1. Ga segregated at the Σ5 (210)[001] symmetric tilt grain boundary in fcc Al, Al-site substitution, d = 1.3 Å from the GB plane, GB area per solute 0.89 nm²: r²SCAN (remark: this method missed its lab check) energy change on moving the solute from a substitutional site in bulk Al to the segregation site -0.28 eV
2. Ti at the Al(111)/Ti-terminated TiN(111) coincidence interface, most open Al site, solute density 1/0.90 nm⁻², coincidence cell 13:12, twist 16.1°, ε(TiN) = -1.7%, -1.7%: r²SCAN (remark: not checked against measurements; an idealized interface, with no sites tried inside the TiN; may depend on the cell's size) energy change on moving the solute from a substitutional site in bulk Al to the segregation site 0.99 eV
3. Cu at the coincidence interface of Al(111) with Al2-terminated α-Al2O3(0001), on the highest-compression Al site, 1 solute per 0.83 nm², 3:1 surface-cell ratio, 30° in-plane rotation, Al₂O₃ under 2.8% and 2.8% strain: r²SCAN (remark: not checked against measurements; an idealized interface, with no sites tried inside the Al2O3; the interface's composition is only metastable) energy change on moving the solute from a substitutional site in bulk Al to the segregation site 0.08 eV